[HSE06@PBE] monoclinic Nb2SeS3Br4 (Cm), two-dimensional crystal, 3-layer: ionisation energy = 5.79 eV
[PBE+D3(BJ)] LuTlAsCl (R3m), sheet, 1 layer: calculated lowest direct band-gap energy E_dir = 2.398 eV
[PBE+D3(BJ)] hexagonal TaMoS2Te2 (P-6m2), Te_{Ta}^{0}, cell size N_atoms = 24: mean outward NN displacement Δr around the defect = 0.149 Å, maximum displacement of a host atom from its unrelaxed position = 0.152 Å
[PET-OMat-S (machine-learned potential)] triclinic CuIn2Al3O8 (P1), Ga_{In} (site 2 of 2), site fraction 1/4: substitution energy = -0.59 eV
[r2SCAN meta-GGA] tetragonal SrCo2As2 (I4/mmm) (remark: doubtful: it includes the strain energy of another functional's geometry): E_f = -0.61 eV per atom
[SevenNet-l3i5 (machine-learned potential)] orthorhombic ordered Ta0.25Nb0.75Al3 (Pmmm): E_f = -0.41 eV per atom
[r²SCAN+SOC] TaNbN2 (P-6m2): electronic density of states near the Fermi level (within about 0.2 eV) = 0.166 states/eV per atom, average v_F = 4.549 10⁵ m/s
[DFT (PBE)] Al2SiO5 (Cmcm), (001) surface, 13.6 Å film: ionisation energy = 7.79 eV
[r²SCAN+D3(BJ)] rhombohedral bismuth sulphide (Bi2S3) (R-3m), two-dimensional crystal, 2-layer: calculated bandgap energy = 1.13 eV [lab value: bulk Bi2S3 (orthorhombic, Pnma): band gap = 1.25 eV]
[DFT (PBEsol)] B1 caesium iodide, (110)-oriented surface, thickness t = 8.1 Å: ionisation energy = 5.01 eV [lab value: CsI (Pm-3m): ionisation energy = 6.4 eV (photoemission threshold)]
[PET-MAD-S 1.6+D3(BJ) (machine-learned potential)] MgZn4S4Se (R3m): frequency of the lowest Γ-point optical mode (negative values denote imaginary frequencies) = 41.02 cm-1
[DFT (PBEsol)] face-centered cubic yttrium: electronic density of states near the Fermi level (within about 0.4 eV) = 1.550 states/eV per atom, Hill-averaged Young's modulus = 61.92 GPa, elastic stiffness coefficient c11 = 61.57 GPa, elastic stiffness coefficient c12 = 31.60 GPa, elastic stiffness coefficient c44 = 34.60 GPa [lab value: Y (P63/mmc): Young's modulus = 66.1 GPa]